Simulation summary

MACE-MPA-0+D3(BJ) (machine-learned potential) run on ScS₂ [C2/m] finished: volume per atom = 19 Å³ per atom
r²SCAN+rVV10 run on ordered Sc₀.₂₅Al₀.₇₅N [P3m1], +1% biaxial strain in the (0001) plane finished: volume per atom = 11 Å³ per atom
DFT-LDA run on SnB2TiS6 [R-3] finished: volume per atom = 19 Å³ per atom
GGA-PBEsol run on Cu2Zn3O5 [R3m] finished: volume per atom = 11 Å³ per atom